Calculated properties

1. Ti5Ni3 in P4/mmm, Sc substituting for Ti (14-fold site), 1 in 20: BEEF-vdW (remark: doubtful: it includes the strain energy of another functional's geometry) substitutional energy 0.26 eV
2. LaCoGe3 in I4mm, Sn substituting for Ge (5-fold site), 1 in 15: r2SCAN substitutional energy 0.57 eV
3. ordered Cd$_{0.375}$Zn$_{0.625}$Te in Pmm2, Cl dopant on a Te site (Cl$_{\mathrm{Te}}$) (site 5 of 6), 1 in 16: r2SCAN (remark: doubtful) substitutional energy 0.45 eV
4. In7GaAs8 in P2, Sn substituting for As (site 4 of 4), 1 in 16: PET-OMAD-S (machine-learned potential) substitutional energy 1.11 eV